PBE run on monoclinic In2AlScN4 (#10), periodic 1/1 multilayer finished: shear modulus (Hill average) = 106.2 GPa, Young's modulus (Hill average) = 267.8 GPa, hole mass (harmonic mean over directions) = 0.465 m_e
PBEsol run on trigonal H2Cd2O2BrCl (#156), periodic 1/1 multilayer finished: mean electron mass = 0.27 electron masses
PET-OMAD-S (machine-learned potential) run on rhombohedral SnSi (#166) finished: energy of formation = 0.2 eV per atom
MS2 run on NaAsSe2 (Cm) finished: mean electron mass = 0.13 electron masses
LDA run on trigonal ZnCuCeP2 (#156) (remark: doubtful: it includes the strain energy of another functional's geometry) finished: energy of formation = -0.7 eV per atom
PBEsol run on trigonal OsRu (#164), periodic 2/2 multilayer finished: calculated band gap = 0.0 eV
HSE06 run on WSSe, sheet, two layers, turned 180°, Se over S (remark: doubtful) finished: ionization potential = 6.2 eV
SevenNet-l3i5 (machine-learned potential) run on trigonal Al2LiNaS4 (#156), periodic 1/1 multilayer finished: volume = 22 Å³ per atom
PBE+D3(BJ) run on InGaSeTe, sheet, two layers, parallel, Se over Te (remark: doubtful: the gap is so narrow that the bands may be crossed or inverted) finished: calculated band gap = 0.1 eV
MACE-MPA-0 (machine-learned potential) run on tetragonal Al2PAs (#115) finished: volume = 22 Å³ per atom
rev-vdW-DF2 run on PbSrPI, 2D form finished: calculated smallest direct gap = 1.123 eV
PBE run on orthorhombic RhNiPt3CoFe2 (#25), periodic 1/1 multilayer finished: density of states within about 0.4 eV of the Fermi level = 0.912 states/eV per atom, spin polarisation near the Fermi level = -24.55 %, largest spin moment on one atom = 3.091 μB
PBEsol run on hexagonal delafossite copper scandium oxide finished: calculated band gap = 2.3 eV [expt.: CuScO2 (phase not stated): optical gap 3.3 eV]
MACE-MPA-0 (machine-learned potential) run on tetragonal HfTiCN (#123) finished: energy of formation = -1.4 eV per atom
PBEsol run on trigonal Cu2Ni2RhCo (#156), periodic 1/1 multilayer finished: density = 9.870 g/cm³, mean distance to the nearest neighbour = 2.474 Å, lattice constant a = 2.536 Å, lattice constant c = 12.27 Å, mean distance from Co to its 12 nearest neighbours = 2.499 Å, mean distance from Rh to its 12 nearest neighbours = 2.563 Å
PBEsol run on tetragonal GaBIn2P4 (#115), periodic 1/1 multilayer (remark: doubtful) finished: mean electron mass = 0.26 electron masses